First-principles data

Calculations on phenacite-type germanium nitride (+3% biaxial strain in the (0001) plane) with r2SCAN yield an energy relative to the unstrained cell of 29.40 meV/atom and a mean in-plane stress, positive in tension of 12.23 GPa.
With PET-OMat-S (machine-learned potential), we obtain for NiAs-type AuSn a bulk modulus of 67 GPa.
Calculations on InAlPSb in R3m (+2% uniaxial strain along [11-20], other dimensions held) with MACE-MPA-0+D3(BJ) (machine-learned potential) yield a lowest optical phonon at the zone centre (negative if imaginary) of 49.16 cm⁻¹.
Calculations on InAl$_3$O$_6$ in R3 with MACE-MPA-0 (machine-learned potential) yield an elastic constant C44 of 98.89 GPa, a Poisson's ratio (Hill average) of 0.272, a longitudinal speed of sound in a polycrystal of 8.345 km/s, a transverse speed of sound in a polycrystal of 4.672 km/s and an elastic Debye temperature of 725.9 K.